Computed values

Q: What does mBEEF give for tetragonal TiNi$_2$Pt in P4/mmm, tetragonal?
A: The ΔH$_f$ is -0.72 eV atom⁻¹.

Q: What does rSCAN give for Co4Cu3Pd in P-6m2 (remark: doubtful: it includes the strain energy of another functional's geometry)?
A: The ΔH$_f$ is 0.11 eV atom⁻¹.

Task: estimate the DFT (r2SCAN) result for tetragonal Ca$_4$BiSe$_2$Cl in I4/mmm, tetragonal.
Answer: ΔH$_f$ -1.95 eV atom⁻¹

Task: estimate the PET-OMat-S (machine-learned potential) result for tetragonal CrMoMn$_2$Rh$_{12}$ in I4/mmm, tetragonal.
Answer: ΔH$_f$ -0.17 eV atom⁻¹

Q: What does DFT (r2SCAN) give for monoclinic Cu$_2$HgAl$_2$S$_5$ in Cm, monoclinic (Cm site ordering, fraction of unlike pairs = 53%) (remark: doubtful: it includes the strain energy of another functional's geometry)?
A: The ΔH$_f$ is -0.74 eV atom⁻¹.

Q: What does GAM give for tetragonal Al$_4$Co$_5$ in I4/mmm, tetragonal?
A: The ΔH$_f$ is -0.26 eV atom⁻¹.

Task: estimate the DFT (r2SCAN) result for La2W in I4/mmm.
Answer: ΔH$_f$ 0.62 eV atom⁻¹

Q: What does optPBE-vdW give for hexagonal Hf$_2$CBi in P6$_3$/mmc, hexagonal?
A: The ΔH$_f$ is -0.63 eV atom⁻¹.

Task: estimate the DFT-PBEsol result for Fe5CoGa2 in Pbam.
Answer: ΔH$_f$ -0.14 eV atom⁻¹

Q: What does PET-OMat-S (machine-learned potential) give for trigonal TaMoCN in P3m1, trigonal?
A: The ΔH$_f$ is -0.48 eV atom⁻¹.

Q: What does DFT-PBEsol give for tetragonal Ba$_6$MgCu in I4/mmm, tetragonal?
A: The ΔH$_f$ is 0.05 eV atom⁻¹.

Task: estimate the DFT (r2SCAN) result for monoclinic Bi$_7$O$_5$F$_{11}$ in C2, monoclinic (remark: doubtful: it includes the strain energy of another functional's geometry).
Answer: ΔH$_f$ -2.22 eV atom⁻¹

Task: estimate the hybrid DFT (HSE06) result for ScHOSe in P21/m (remark: doubtful: it includes the strain energy of another functional's geometry).
Answer: ΔH$_f$ -1.99 eV atom⁻¹

Q: What does PET-OMat-S (machine-learned potential) give for tetragonal Zr$_2$Co$_3$NiSi$_4$ in P$\bar{4}$m2, tetragonal?
A: The ΔH$_f$ is -0.80 eV atom⁻¹.

Q: What does rVV10 give for WHfTe4 in Cm?
A: The ΔH$_f$ is -0.23 eV atom⁻¹.

Q: What does PET-OMat-S (machine-learned potential) give for CaNiAl4Ge2 in R-3m?
A: The ΔH$_f$ is -0.41 eV atom⁻¹.